At the PBEsol level, W₂MoSiGe₅ (C2) shows an average distance from Si to its 10 nearest neighbors of 2.686 Å and an average distance from Ge to its 10 nearest neighbors of 2.702 Å.